Within RPBE, SnMg4SiO8 (F-43m) is found to have an electron effective mass of 0.35 mₑ.
Sn3Si3N8 (Pm) was studied in r²SCAN, where its electron effective mass equals 0.31 mₑ.
Na3BSe2S (Cc) was studied in LDA+SOC, where its electron effective mass equals 1.23 mₑ.
An atomically thin sheet of germanane (GeH) (P-3m1) (2 layers) was studied in r2SCAN+rVV10, where its electron effective mass equals 0.06 mₑ.
CdSnPbCl6 (P312) was studied in LDA, where its electron effective mass equals 0.36 mₑ.
Within PBEsol+D3(BJ), HgCdBr4 (C2/m) is found to have an electron effective mass of 0.27 mₑ.
Cd3ZnMg2O6 (Cm) was studied in PBE+D3, where its electron effective mass equals 0.16 mₑ.
An atomically thin sheet of 2H-WS2 (P6_3/mmc) (2 layers) was studied in vdW-DF2, where its electron effective mass equals 0.35 mₑ.
Y2ScLuO6 (Cm) was studied in r²SCAN, where its electron effective mass equals 1.65 mₑ.
AlRbO2 (Pna2_1) was studied in GGA-PBEsol, where its electron effective mass equals 0.38 mₑ.
Within optB88-vdW, an atomically thin sheet of PdSeO3 (P2_1/m) (1 layer) is found to have an electron effective mass of 1.93 mₑ.
An atomically thin sheet of MoSeS (C2/m) (2 layers) was studied in LDA, where its electron effective mass equals 0.69 mₑ.
As4P3Br3 (Cm) was studied in PBE+D3(BJ), where its electron effective mass equals 0.28 mₑ.
Within GGA-PBE, AlInO3 (R32) is found to have an electron effective mass of 0.25 mₑ.
matlockite-type BaFCl (P4/nmm) was studied in GGA-PBE, where its electron effective mass equals 0.58 mₑ.
Within PBE+D3, AgNaK4Cl6 (Cmmm) is found to have an electron effective mass of 0.51 mₑ.